Crystal  Symmetry  Functional  Result
Ca4Pd3Bi8  P-4m2  r2SCAN+rVV10  calculated band gap including spin-orbit coupling 0.00 eV
monoclinic Pt4Pd3V  C2/m  DFT (r2SCAN)  elastic stiffness constant C46 -5.0 GPa
Ca3RhGa3Ge2  P-62m  DFT (r2SCAN)  volume-normalised absorption cross-section of a small spherical particle in water over 400–700 nm 16 μm²/μm³; volume-normalised absorption cross-section of a small spherical particle in water over 700–1350 nm 4.9 μm²/μm³
monoclinic GaPd8Ge2  C2/m  DFT (r2SCAN)  optical reflectivity R at 450 nm 52 %; optical reflectivity R at 550 nm 55 %; optical reflectivity R at 633 nm 57 %; optical reflectivity R at 650 nm 56 %